[HSE06-D3(BJ)//r2SCAN+rVV10] amorphous Al₂O₃ with 7.2 OH per nm², carrying the product of O-H* + MoOCl₄ → O-MoOCl₃* + HCl, reaction MoOCl3* + H2 → MoHOCl2* + HCl, 1.11 nm² cell (remark: not checked against measurements; one patch of a glass that a learned potential made; the slab has a lower form): activation barrier from the adsorbed state = 1.09 eV, TS energy relative to separated reactants = 0.94 eV, ΔE_rxn (separated reactants → adsorbed products) = 0.52 eV, reaction energy between isolated reactants and isolated products = 0.84 eV, reaction energy for desorption of the gaseous product = 0.32 eV
[r2SCAN+rVV10] a-HfO₂ with an OH site density of 6.7 sites/nm², reaction [C5H7O2]* + Hf(NEtMe)4 → NEtMe* + [C5H7O2]Hf(NEtMe)3* (Hf(NEtMe)4 = tetrakis(ethylmethylamido)hafnium) at a full inhibitor layer of acetylacetone (enol) (bound by Hacac + OH* → C5H7O2* + H2O; 3.3 per nm²), 1.19 nm² cell (remark: not checked against measurements; a higher saddle may lie on the way; an unconfirmed saddle; crowded by its periodic images; one patch of a glass that a learned potential made): activation barrier from the adsorbed state = 2.41 eV
[RPBE//r2SCAN+rVV10] bare W(110), reaction CHO2* → CHO* + O* at a full inhibitor layer of HCOOH (bound by HCOOH → CHO2* + ½ H2; 7.4 per nm²), 1.48 nm² cell (remark: r2SCAN+rVV10 missed its lab check on layers' densities and losses; a higher saddle may lie on the way): reaction barrier = 1.77 eV
[optB88-vdW//r2SCAN+rVV10] AlN(0001) with a mixed 3:1 NH₂:NH₃ termination, one group on every top Al atom, reaction N-H* + Hf(OtBu)4 → N-Hf(OtBu)3* + tBuOH (Hf(OtBu)4 = tetrakis(tert-butoxo)hafnium), 1.00 nm² cell (remark: r2SCAN+rVV10 missed its lab check on barriers; crowded by its periodic images; the polar slab has an unscreened field): activation barrier from the adsorbed state = 1.16 eV, TS energy relative to separated reactants = -0.32 eV